First-principles data

When a hafnium-for-cadmium substitution in zinc-blende cadmium(II) telluride [No. 216] (charge +2, atom: Cd with 4 Te at 2.81 to 2.98 Å, 4.7 Å from the defect) is calculated with r²SCAN, the Bader charge of Cd (ground state) is 0.60 e and the change in the Bader charge of Cd (from the perfect crystal) is 0.00 e.
We ran r²SCAN on vacancy-assisted cadmium migration in hexagonal tantalum(III) nitride [No. 189] (on Ta's site, paired with a vacancy of Ta) and found that its Bader charge of Cd (in the lowest state) is 0.86 e, its magnetic moment of Cd (in the lowest state) is 0 μB, its relaxation volume (in the lowest state) is -3.1 Å³, its shortest Cd-N distance (in the lowest state) is 2.50 Å and its shortest Cd-Ta distance (in the lowest state) is 3.03 Å.
When vacancy-assisted cadmium migration in hexagonal titanium carbosilicide [No. 194] (on Si's site, paired with a vacancy of Si) is calculated with r²SCAN, the Bader charge of Cd (in the lowest state) is -0.70 e, the magnetic moment of Cd (in the lowest state) is 0 μB, the relaxation volume (in the lowest state) is 8.0 Å³, the shortest Cd-Ti distance (in the lowest state) is 2.77 Å and the shortest Cd-Si distance (in the lowest state) is 3.00 Å.
We ran r²SCAN on vacancy-assisted cadmium migration in tetragonal copper dialuminide [No. 140] (on Al's site, paired with a vacancy of Al) and found that its Bader charge of Cd (in the lowest state) is 0.11 e, its magnetic moment of Cd (in the lowest state) is 0 μB, its relaxation volume (in the lowest state) is -0.2 Å³, its shortest Cd-Cu distance (in the lowest state) is 2.75 Å and its shortest Cd-Al distance (in the lowest state) is 2.95 Å.
We ran r²SCAN on Cd on Cu's site in Cu [Fm-3m] and found that its Bader charge of Cd is 0.19 e, its magnetic moment of Cd is 0 μB and its shortest Cd-Cu distance is 2.61 Å.